Calculated properties

NiCu2Al3 intermetallic [P-3m1] / PET-OMat-S (machine-learned potential) (remark: without LO-TO splitting) / top zone-centre optical mode: 322 cm^-1
ordered ZnS0.25Se0.75 [I-42m], -1% uniaxial strain along [001] / r²SCAN (remark: without LO-TO splitting) / top zone-centre optical mode: 296 cm^-1